Compound & Symmetry & Functional & Result & measured \\
\hline
TmPtP & P6̄m2 & r²SCAN & density 11.92 g/cm³; electronic density of states at the Fermi level N(EF) 0.33 per eV per atom & - \\
ZrTiFe₄ & F4̄3m & r²SCAN & density 7.11 g/cm³; energy above the lowest-energy combination of other phases 0 meV atom⁻¹; cohesive energy per atom 5.05 eV per atom; electronic density of states at the Fermi level N(EF) 0.66 per eV per atom & - \\
Fe3V3Mo2O18 & P21/m & r2SCAN+U & density 2.70 g/cm³; energy above the lowest-energy combination of other phases 30 meV atom⁻¹ & - \\
CsMnVBr₆ & P3m1 & r2SCAN+U+rVV10 & density 3.86 g/cm³; energy above the lowest-energy combination of other phases 47 meV atom⁻¹ & - \\
IrTeCl & C2/m & r2SCAN+rVV10 & density 8.32 g/cm³; energy above the lowest-energy combination of other phases 58 meV atom⁻¹; cohesive energy per atom 4.26 eV per atom & - \\
MnP-type RuAs & - & r2SCAN+rVV10 & density 9.69 g/cm³; energy above the lowest-energy combination of other phases 30 meV atom⁻¹; cohesive energy per atom 5.20 eV per atom; electronic density of states at the Fermi level N(EF) 0.17 per eV per atom & - \\
TlBa₂GdTe₄ & Fmm2 & r2SCAN+rVV10 & density 6.07 g/cm³; cohesive energy per atom 4.22 eV per atom & - \\
BCl₃ & P6₃/m & optB86b-vdW & density 1.93 g/cm³; energy above the lowest-energy combination of other phases -327 meV atom⁻¹ & BCl3 (hexagonal, P63): density 1.8 g/cm³ (calculated from unit cell) \\
orthorhombic BiNiO₃ & - & r²SCAN & density 9.37 g/cm³; cohesive energy per atom 4.23 eV per atom; electronic density of states at the Fermi level N(EF) 0.20 per eV per atom & - \\
rhombohedral Bi₂Te₃ & R3̄m & r2SCAN+D4 & density 7.50 g/cm³ & density 7.5 g/cm³ (solid at its melting point) \\
UBe₂Si₂ & C2/m & r²SCAN & density 6.49 g/cm³; energy above the lowest-energy combination of other phases 142 meV atom⁻¹; cohesive energy per atom 4.60 eV per atom & - \\
Ba₂WCu₂P₄ & P4₂/nnm & r²SCAN & density 5.87 g/cm³; energy above the lowest-energy combination of other phases -55 meV atom⁻¹; cohesive energy per atom 4.51 eV per atom & - \\
Os₂ReS₄Cl₃ & I4/m & PBE & density 4.10 g/cm³; energy above the lowest-energy combination of other phases -28 meV atom⁻¹; cohesive energy per atom 4.66 eV per atom & - \\
Li₃InBr₆ & C2/m & optB86b-vdW & density 4.06 g/cm³; energy above the lowest-energy combination of other phases 27 meV atom⁻¹ & - \\
Pa3Os2RhP3 & I41md & r²SCAN & density 12.62 g/cm³; cohesive energy per atom 6.70 eV per atom; electronic density of states at the Fermi level N(EF) 0.929 per eV per atom & - \\
Mn₂SbI & P6̄m2 & r2SCAN+rVV10 & density 5.83 g/cm³; cohesive energy per atom 3.04 eV per atom & - \\
Cs₅MnO₄ & P1̄ & r²SCAN & density 4.68 g/cm³; cohesive energy per atom 3.24 eV per atom & - \\
HgGa₂CrCl₈ & P1̄ & r2SCAN+U & density 3.29 g/cm³; energy above the lowest-energy combination of other phases 53 meV atom⁻¹ & - \\
Sr3Fe2O5Br2 & I4/mmm & PBE & density 4.64 g/cm³; energy above the lowest-energy combination of other phases -14 meV atom⁻¹; cohesive energy per atom 4.84 eV per atom & - \\
Ca(OH)Br & P6₃mc & r2SCAN+rVV10 & density 3.35 g/cm³; energy above the lowest-energy combination of other phases -66 meV atom⁻¹; cohesive energy per atom 4.42 eV per atom & - \\
LaVO₃ & I4/mcm & r2SCAN+U & density 6.54 g/cm³; energy above the lowest-energy combination of other phases 7 meV atom⁻¹ & - \\
LaNiP & P6₃/mmc & PBE & density 6.57 g/cm³; energy above the lowest-energy combination of other phases -100 meV atom⁻¹; cohesive energy per atom 5.35 eV per atom; electronic density of states at the Fermi level N(EF) 0.40 per eV per atom & - \\
VBO₄ & I4̄ & r2SCAN+rVV10 & density 2.63 g/cm³; energy above the lowest-energy combination of other phases 31 meV atom⁻¹; cohesive energy per atom 6.27 eV per atom & - \\
GdSi & Pnma & r²SCAN & density 6.90 g/cm³; energy above the lowest-energy combination of other phases 12 meV atom⁻¹; cohesive energy per atom 5.18 eV per atom; electronic density of states at the Fermi level N(EF) 0.46 per eV per atom & density 6.976 g/cm³ (X-ray) \\
CsAlTiO4 & C2/m & r2SCAN+rVV10 & density 3.59 g/cm³; energy above the lowest-energy combination of other phases 11 meV atom⁻¹; cohesive energy per atom 6.07 eV per atom & - \\
Na₂MgThO₄ & P2/m & r²SCAN & density 5.61 g/cm³; cohesive energy per atom 5.38 eV per atom & - \\
Sr₂CoMnO₅ & Ima2 & r2SCAN+U & density 5.14 g/cm³; energy above the lowest-energy combination of other phases 52 meV atom⁻¹ & - \\
PbNi₃O₆ & Cmcm & r2SCAN+rVV10 & density 6.60 g/cm³; cohesive energy per atom 4.59 eV per atom & - \\
NaYHg₂O₄ & C2/m & r²SCAN & density 7.49 g/cm³; energy above the lowest-energy combination of other phases -18 meV atom⁻¹; cohesive energy per atom 3.95 eV per atom & - \\
Pb₂PtI₆ & P2₁/c & r2SCAN+rVV10 & density 7.03 g/cm³; cohesive energy per atom 2.85 eV per atom & - \\
MoReB4 & P-6m2 & r²SCAN & density 9.71 g/cm³; energy above the lowest-energy combination of other phases 57 meV atom⁻¹; cohesive energy per atom 6.72 eV per atom; electronic density of states at the Fermi level N(EF) 0.28 per eV per atom & - \\
NaSiB & P4/nmm & PBE & density 2.00 g/cm³; energy above the lowest-energy combination of other phases 365 meV atom⁻¹; cohesive energy per atom 3.63 eV per atom; electronic density of states at the Fermi level N(EF) 0.18 per eV per atom & - \\